Computed values

Q: What does BEEF-vdW on rev-vdW-DF2 geometries give for an ordered monolayer of C6H6O (R-OH → RO* + ½ H2, R = phenyl) on bare NiAl(110) (3.46 molecules per nm², 2 per cell) (remark: not checked against measurements)?
A: The reaction energy per molecule (from the uncoated surface and the gas, negative if favourable) is -0.92 eV and the work function of the uncoated surface is 4.89 eV.

Q: What does r²SCAN+rVV10 give for Ge dangling-bond defect of the Ge_2O≡Ge type near the interface of HfO2 on Ge(001) (0.4 Å into the Ge from interface 2, the lower (001) face of Ge against HfO2, total charge 0, reaction: Ge-H + H′2 → Ge-H′ + HH′) (remark: one path at one site in one model; an end point may not be fully relaxed; the path dips below its start; not checked against measurements)?
A: The energy of the initial state relative to the neutral passivated site alone and H2 in the gas is 0.44 eV.

Q: What does r²SCAN+rVV10 give for a (001) superlattice of perovskite SrTiO3 and SrHfO3 (3 and 1 cation planes in turn, stress-free, space group Pc, pseudocubic axes a ≤ b) (remark: not checked against measurements; functionals disagree on how polar it is; its symmetry isn't settled; omits the quantum motion that keeps real SrTiO3 non-polar)?
A: The mean polar displacement of Ti along a is 0.077 Å, the mean polar displacement of Ti along b is 0.077 Å and the mean polar displacement of Ti along c is 0.003 Å.

Task: estimate the DFT (r2SCAN) result for As on N's site at the perfect basal screw dislocation in GaN (gallium mononitride) in P6_3mc, No. 186 (Burgers vector 1/3⟨11-20⟩, line along ⟨11-20⟩, core structure: shuffle set, in the middle of a six-membered ring, one defect per 12.7 Å of line).
Answer: distance from As to its nearest atom (at the core, charge 0) 2.31 Å, Löwdin charge of As (at the core, charge 0) -0.20 e, distance of its best site from the core's centre (charge 0) 1.4 Å and excess Voronoi volume of its best site in the clean core (charge 0) 3.2 %

Q: What does RPBE give for H diffusion along the coincidence interface of Cu(111) with Ta-terminated trigonal Ta2N(0001) (periodic interface cell with 13:9 surface cells, 13.9° between the lattices, Ta2N strain -1.2% × -1.2%) (remark: the same calculation in r2SCAN missed its lab check; an idealized interface)?
A: The activation energy including any defect formation (along [-101]) is 0.49 eV, the activation energy including any defect formation (along [1-21]) is 0.49 eV, the activation energy in the easiest direction minus the bulk's is 0.18 eV and the activation energy in the easiest direction minus the bulk's, plus the segregation energy is -0.37 eV.

Task: estimate the PBEsol ΔSCF on r²SCAN+rVV10 geometries result for a C atom (bonded to N and 2 C; one of 2 alike) of intact adsorbed benzotriazole on fluorinated monoclinic HfO2(-111) surface (18.3 F/nm²) (adsorbed at a surface density of 0.76 × 10¹⁴ per cm²) (remark: its lab check passed, but had no case like this; the surface is metastable, as it has a lower form; a bond of the surface opens).
Answer: core-level C 1s binding energy (from the vacuum level of the adsorbate-free surface, calibrated to one measured line) 292.75 eV

Q: What does r²SCAN+rVV10 give for the etch step F(g) → F (on the site's own C), with the surface's C-C parted (the first reaction of F• near the C-C back bond of (*C)2(*CF)CF) on diamond(100)(2×1) with each dimer atom capped by one F (surface unit cell of 1.01 nm²)?
A: The C-F distance at the transition state (a bond that the reaction forms) is 1.91 Å and the lower bound on the transition state's imaginary frequency is 269 cm-1.

Task: estimate the ωB97M-V/SMD//B3LYP-D4 result for the Si–O bond-breaking step in the wet etching of SiO2 (modeled by the Si(OSiH3)(OH)F-OSiH3 cluster) by aqueous HF with HCl (3 more waters included explicitly, 1 mol dm⁻³ etchant with its components already associated, proceeds associatively) (remark: this method missed its lab check).
Answer: Gibbs energy of the reactant complex relative to the separated reactants (25 °C) 19.1 kJ/mol, Gibbs energy of the first transition state relative to the separated reactants (Si-F forms and H transfer, 25 °C) 46.9 kJ/mol, Gibbs energy of the first intermediate relative to the separated reactants (adduct, 25 °C) 38.2 kJ/mol, Gibbs energy of the second intermediate relative to the separated reactants (adduct, 25 °C) 32.8 kJ/mol, Gibbs energy of the third transition state relative to the separated reactants (Si-O breaks, 25 °C) 36.9 kJ/mol and Gibbs energy of the product complex relative to the separated reactants (25 °C) 10.9 kJ/mol

Q: What does ωB97X-D3(BJ) give for the gas-phase protolysis Ru(CH3)Cp(CO)2 + CH3CH2OH → Ru(CH3CH2O)Cp(CO)2 + CH4?
A: The reaction entropy at 298 K and 1 bar is -32.9 J/(mol K) and the zero-point contribution to the reaction enthalpy is -6.5 kJ/mol.

Q: What does DFT (r2SCAN) give for an interstitial Rh atom in a-SiOₓ (x = 1.75) (net charge -1, Fermi energy at midgap, cell average over ground-state sites) (remark: not checked against measurements; the glass is a bond-switching model)?
A: The solution energy (against bulk Rh) is 2.66 eV and the solution energy (against a free Rh atom) is -2.75 eV.

Q: What does DFT (r2SCAN) give for Au at the Σ19 (116)[1-10] symmetric tilt grain boundary in bcc Mo (one solute atom per 0.61 nm²) (remark: only its sign was checked against measurements)?
A: The Rice-Wang change in the work of separation per solute atom (negative if embrittling) (solute at its most stable site on either fracture surface) is -1.30 eV and the change in the work of separation per area (solute at its most stable site on either fracture surface) is -0.34 J/m².

Task: estimate the TASK result for N_O defect near the interface between amorphous Al2O3 and the amorphous InGa3Zn2O8 beneath it (at a depth of 1.2 Å in amorphous Al2O3 from interface 1, with 2 Al and 1 Ga nearest neighbors) (remark: one site in one model; includes a wider rearrangement of the stack; not converged with the cell's size; an unsure charge correction; the same calculation in HSE06 missed its lab check).
Answer: effective correlation energy U (charge +4) 1.33 eV and effective correlation energy U (charge +3) -0.55 eV